Calculated properties

[harmonic transition-state theory on r²SCAN+rVV10//rev-vdW-DF2] reaction Mo(N(CH3)2)4* → Mo(CH3NCH2)(N(CH3)2)3* + H* on Mo(321) (remark: the same calculation in rev-vdW-DF2 missed its lab check on barriers; the barrier may be far too high, as the path may not begin at the reactant's lowest pose): log10 of the rate constant of the forward reaction in s⁻¹ at 200 °C = 8.6, log10 of the rate constant of the forward reaction in s⁻¹ at 300 °C = 9.4, log10 of the rate constant of the forward reaction in s⁻¹ at 400 °C = 10.0, log10 of the reverse reaction rate per site in s⁻¹ at unit coverages and 300 °C = 0.2, log10 of the reaction probability per gas-surface collision at 300 °C = 0.0
[harmonic transition-state theory on optB88-vdW//rev-vdW-DF2] N-transfer step from adsorbed NCCN to the Ru(10-15) surface, NCCN* → CCN* + N* (remark: the same calculation in rev-vdW-DF2 missed its lab check on barriers): log10 of the rate constant of the forward reaction in s⁻¹ at 200 °C = 3.8, log10 of the rate constant of the forward reaction in s⁻¹ at 300 °C = 5.5, log10 of the rate constant of the forward reaction in s⁻¹ at 400 °C = 6.7, log10 of the reverse reaction rate per site in s⁻¹ at unit coverages and 300 °C = -5.9